Calculated properties

## NbTaO4 (space group Pmmm)
GGA-PBEsol results
electronic density of states near the Fermi level (within about 0.4 eV): 0.424 states/eV per atom

## A15 Ta3Si, bismuth dopant on a silicon site, 12.5% Bi
GGA-PBE results
remark: doubtful
electronic density of states near the Fermi level (within about 0.4 eV): 0.820 states/eV per atom

## NbZr3O8 (space group Pmm2), neutral O vacancy (site 2 of 6), 24-atom cell
r²SCAN results
remark: doubtful
electronic density of states near the Fermi level (within about 0.4 eV): 0.322 states/eV per atom

## Ga2ZnLi2Na4 (space group Cm)
AM05 results
electronic density of states near the Fermi level (within about 0.4 eV): 0.387 states/eV per atom

## NbTaC2 (space group R-3m), neutral missing carbon atom (next to 3 Nb and 3 Ta), 32-atom cell
GGA-PBE results
electronic density of states near the Fermi level (within about 0.4 eV): 0.360 states/eV per atom

## L12 Cu3Al
GGA-PBE results
electronic density of states near the Fermi level (within about 0.4 eV): 0.310 states/eV per atom

## alpha-AlTi3C2, silicon dopant on a carbon site, 1 in 16
RPBE results
electronic density of states near the Fermi level (within about 0.4 eV): 0.345 states/eV per atom

## NbHf2Sc (space group Pmm2), sodium dopant on a hafnium site (next to 6 Hf, 2 Nb and 4 Sc), 25% Na
PW91 results
electronic density of states near the Fermi level (within about 0.4 eV): 1.052 states/eV per atom

## Hf2CuZnSi4 (space group P-4m2), Cd substituting for Zn, 1 in 4
GGA-PBE results
electronic density of states near the Fermi level (within about 0.4 eV): 0.174 states/eV per atom

## VZrN2 (space group P-3m1), neutral missing zirconium atom, under -4.5% of biaxial strain in the (0001) plane (on the ordered crystal's own axes), 36-atom cell
GGA-PBEsol results
electronic density of states near the Fermi level (within about 0.4 eV): 0.528 states/eV per atom

## GeSSe (space group P3m1), neutral missing selenium atom (site 1 of 2), 24-atom cell
DFT-LDA results
electronic density of states near the Fermi level (within about 0.4 eV): 0.243 states/eV per atom

## W3Nb (space group P4/mmm), neutral niobium-on-tungsten antisite (next to 8 W), 32-atom cell
r²SCAN results
electronic density of states near the Fermi level (within about 0.4 eV): 0.407 states/eV per atom